Simulation summary

LC-ωPBE-D3(BJ)/SMD//B3LYP-D4 with no outer waters gives [Fe(C3H4N2)(H2O)5]^2+ + C3H4N2 <=> [Fe(C3H4N2)2(H2O)4]^2+ + H2O (aqueous) (ligand, in any protonation state: pyrazole) (remark: the same calculation in ωB97M-V/SMD missed its lab check; the method's mean absolute error on like measurements is 10.4 log units) a log10 K_assoc at T = 25 °C of 0.5. r2SCAN+rVV10 predicts that single-layer α-In2Se3-structured Al2SSe2 with atomic planes S/Al/Se/Al/Se from the bottom up (reversed form, fourfold metal above, in the cell of the polar form with fourfold metal below) (remark: not checked against measurements) has an Al-S distance for Al with 6 neighbors of 2.37 angstrom, an Al-Se distance for Al with 6 neighbors of 2.67 angstrom, a shortest aluminum–selenium distance for 4-coordinate aluminum of 2.29 angstrom and a largest Al-Se separation within the 4-atom coordination shell of Al of 2.41 angstrom. r2SCAN on r2SCAN+rVV10 geometries gives intact adsorbed BCl3 on hydroxylated wurtzite ZnO(0001), with 5.6 bridging OH per nm² (coverage 0.92 per nm²) (remark: the slab has an unscreened polarization field; at best metastable, as a reacted form is lower; a bond of the surface opens) a vacuum level with the adsorbate relative to that of the adsorbate-free surface of 2.03 eV. TASK on r2SCAN geometries gives Si3Ge (P-4m2) doped with nitrogen to 2.5×10²⁰ cm⁻³ (2.08% of the germanium sites) (ordered (non-random) alloy, ordered array of neutral dopants, undoped-host r2SCAN cell, site point group Cs, SOC off) (remark: not checked against measurements; another form is close in energy, and other methods may prefer it) an energy of the lowest majority-spin VBM-derived level relative to the undoped VBM of -0.034 eV, a spectral weight of the lowest component of the split valence band maximum in the majority-spin channel of 60 %, a shift of the second-lowest majority-spin VBM-derived level upon doping of 0.038 eV and a majority-spin spectral weight of the second-lowest level of the split valence band edge of 34 %. r2SCAN-D4//ωB97X-D3(BJ) predicts that the gas-phase dissociation Zr(NMe2)3(OSiH3) → Zr(NMe2)2(OSiH3) + NMe2 (remark: not checked against measurements) has a D_0 of 3.54 eV. optB88-vdW//rev-vdW-DF2 predicts that the reaction Ru(C6H6)(tmm)* → Ru(cyclo[CCHCHCHCHCH])(tmm)* + H* on Ru(0001) precovered with 7.5 NH per nm² (1.59 nm² cell, tmm: trimethylenemethane) (remark: the same calculation in rev-vdW-DF2 missed its lab check on clean surfaces' barriers; the layer has a lower arrangement that the search missed; the barrier may be too high, as the path starts above the reactants' lowest state) has a forward barrier Ea,fwd, referenced to the adsorbed reactant of 0.61 eV and a difference in gas-referenced transition-state energy between the covered and clean surfaces (covered − clean) of 0.67 eV. DD-PBE0 on r2SCAN geometries predicts that an extra Al atom in amorphous Ge2As3Se5 (charge +1, Fermi level at mid-gap, mean over cells' lowest sites) (remark: not checked against measurements; a learned potential made the glass; the guest binds to a flaw of the glass in some cells) has a solution energy relative to a free Al atom of -4.43 eV. RPBE//rev-vdW-DF2 gives the decomposition of surface-bound H2O2 to surface-bound OOH and H on Rh(111) with 9.9 coadsorbed CO per nm² (slab area 1.01 × 10⁻¹⁴ cm² per cell) (remark: the reactant is unbound in this method, so this means little) a forward barrier Ea,fwd, referenced to the adsorbed reactant of 1.21 eV. DD-PBE0 on HSE06 geometries gives Hg_Ga in wurtzite GaN (space group P6_3mc) (charge 0, spin 1/2, about Cs symmetry, nucleus: Ga with 4 N at 1.94 to 1.95 Å, 3.51 Å from the atom with the most spin) a ⁶⁹Ga nuclear quadrupole coupling eQV_zz/h of 1.68 MHz and a local spin population from Voronoi analysis of -0.002 electrons. DFT-r2SCAN predicts that a Ga vacancy near the interface of Al2O3 on GaN(0001) (0.8 Å into the GaN from interface 1, the Ga face, (0001), of GaN against Al2O3) (remark: one site in one model; a metastable level in HSE06; the defect moves or rebonds away from this site; includes a wider rearrangement of the stack; the same calculation in HSE06 missed its lab check) has a defect transition level (+2/+1) above EV of GaN of 1.44 eV. rev-vdW-DF2 predicts that one Mg dopant atom occupying a lattice site in the surface plane of FM Ni(111) (remark: this method missed its lab check on pure metals) has an energy to replace one nickel atom with magnesium, using solid magnesium and ferromagnetic solid nickel as reservoirs of -1.04 eV and an energy of the impurity at this site relative to the same kind of site 4.0 Å deep (negative means more stable here) of -0.92 eV. r2SCAN+rVV10 predicts that the band of the bend of NH bonded to Al and Hf (mixed with the Al-N stretch of NH2 bonded to Al; the higher in wavenumber of 2 such; one mode per cell) at the reacting site after the step N-H* + N-Hf(NH2)3* → (N)2Hf(NH2)2* + NH3 (earlier: HfCl4 binds at N-H and loses Cl as HCl, then NH3 replaces the grafted group's Cl with NH2, releasing HCl (three times)) on AlN(10-10) surface with each top-layer Al capped by one NH2 and each top-layer N by one H (computational cell 0.9 nm² in area) (remark: the product may have lower forms) has a harmonic frequency ω of 717 1/cm. DFT-r2SCAN gives an O atom (bonded to 3 In; 3.92 Å from the defect) at an O vacancy with one H 3.2 Å away (charge -1; as H on metal; the missing O was bonded to 4 In; the metals nearest to the vacant site are In at 1.8 Å, In at 1.8 Å, In at 2.4 Å, In at 3.8 Å and In at 3.8 Å) in In-Ga-O in the amorphous phase (In:Ga at. ratio 3:1) (remark: such values missed their lab check; a learned potential made the glass; metals trap two of the electrons, and in HSE06 such forms are almost never as stable as charge +1) a ¹⁷O quadrupolar coupling constant C_Q of 3.01 MHz and an EFG tensor asymmetry of 0.12. CCSD(T)//ωB97X-D3(BJ) gives the gas-phase protolysis SiH(N(CH3)2)(NH2)2 + NH3 → Si(N(CH3)2)(NH2)3 + H2 (remark: the same calculation in ωB97M-V missed its lab check on activation energies) an enthalpy of activation at 298 K (singlet pathway, from separated reactants) of 149.8 kJ mol⁻¹. CCSD(T) with measured sublimation enthalpies and rev-vdW-DF2's formation energy of the solid gives the reaction TiCpCl3(g) + 17/3 SiH2Cl2(g) → TiSi2(s) + 5/3 CH3CCH(g) + 11/3 SiCl2(g) + 4/3 H2(g) + 7 HCl(g) a ΔrH(298 K) of 12.97 eV. r2SCAN+rVV10 gives planar-constrained hexagonal h-AlN with 16.7% of the cations replaced by Mg and 16.7% by Zr (wz (0001) in-plane lattice, ε∥ = 0%, 1 SQS, Al32Mg8Zr8N48) an average effective coordination number of Al of 3.5, a mean bond length at Al sites of 1.851 angstrom, an average effective coordination number of Mg of 3.9, a mean bond length at Mg sites of 2.001 angstrom, an average effective coordination number of Zr of 4.2 and a mean bond length at Zr sites of 2.044 angstrom. r2SCAN+rVV10 predicts that the band of the antisymmetric C-H stretch of CH3 bonded to Si (6 modes per cell) at the reacting site before the step O-SiMe3* + AlMe2(OiPr) → O-AlMe(OiPr)* + SiMe4 (earlier: SiMe3(NMe2) binds at O-H and loses NMe2 as HNMe2) on hydroxylated α-cristobalite SiO2(101) (single silanols, 4.9 OH/nm²) (computational cell 1.6 nm² in area) (remark: not checked against measurements) has an out-of-plane IR intensity per cell of 17 km/mol. RPBE//r2SCAN+rVV10 predicts that the etch step (*Ge)SiH3 + HCl(g) → *GeH + SiH3Cl(g) (HCl breaking the last Si-Ge back bond) on Ge(111), with one H on each top Ge atom (1.25 nm² cell) (remark: r2SCAN+rVV10 missed its lab check on barriers) has an activation barrier relative to the adsorbed reactants of 1.52 eV, a relative TS energy (separated reactants = 0) of 1.57 eV, a reverse barrier height measured from the adsorbed product state of 2.02 eV and an overall activation energy (maximum energy rise from any state to any later state, desorption included) of 1.57 eV. LAK on r2SCAN geometries gives a Zn atom (with a share of the trapped electrons; neighbours O at 1.95, 1.98 and 2.03 Å; nearest metal Zn at 2.48 Å; 2.08 Å from the defect) at an O vacancy (charge 0; the missing O was bonded to 1 Ga and 3 Zn; nearest metals Zn at 1.4 Å, Zn at 1.8 Å, Zn at 2.1 Å, Ga at 2.2 Å and Ga at 3.5 Å) in Ga-Zn-O in the amorphous phase (Ga:Zn at. ratio 1:1) (remark: such values missed their lab check; a learned potential made the glass) a ⁶⁷Zn C_Q of 23.3 MHz and an EFG tensor asymmetry of 0.60. DFT-HSE06 gives La on Hf's site next to La on Zr's site in HfZrO4 (space group Pc) (polar orthorhombic phase, Hf and Zr in alternate (001) planes, charge -1, spin 1/2, about C1 symmetry, nucleus: Hf with 7 O at 2.11 to 2.15 Å, 2.14 Å from the atom with the most spin) (remark: this charge is never the stable one; the defect's images may have set the spin's place; the isotropic part lacks core polarization) a ¹⁷⁷Hf A-tensor eigenvalue of smallest magnitude of -15.0 MHz, a ¹⁷⁷Hf A-tensor eigenvalue of intermediate magnitude of -15.2 MHz and a ¹⁷⁷Hf principal hyperfine coupling constant (largest in magnitude) of -16.5 MHz. HSE06 at r2SCAN's lattice gives the (C_N + Mg_B) complex in BN (space group F-43m) (q = 0, C3v) a ⟨d(C–B)⟩ over 3 B neighbors of the defect C of 1.553 angstrom. LC-ωPBE-D3(BJ)/SMD//B3LYP-D4 predicts that the solution-phase reaction H2O + Si(OH)3(SiH2F) → SiH3F + Si(OH)4 (solvent: water) (pure water as a continuum only, non-dissociated solutes at 1 mol/L) (remark: checked against only a few measurements) has a Gibbs free energy of reaction at 25 °C of -123.5 kJ mol⁻¹. rev-vdW-DF2//r2SCAN+rVV10 predicts that the ligand transfer F* + HBr → Br* + HF, which hands Br to a top Al atom (originally bonded to 5 F) on α-AlF3(01-12), five-coordinated site (periodic surface cell, 1.92 nm² in area) (remark: r2SCAN+rVV10 missed its lab check on barriers; no saddle was found; the ligand ends on another atom) has an activation barrier relative to the adsorbed state of 1.23 eV. DFT-PBEsol predicts that polar o-HfO2 with 6.25% of the cations replaced by Y and 1.56% of the O sites left vacant as compensation (Hf30Y2O63 SQS (one configuration), (111) film strained biaxially by +2%, collective polarization reversal, o-t-o path) (remark: not checked against measurements; the tetragonal structure is distorted) has a polarization switching barrier of 42.9 meV per formula unit, an energy difference between the reversed and initial states at fixed dopant positions of 12.5 meV per formula unit and a half the switched polarization along c of 44.4 μC cm⁻².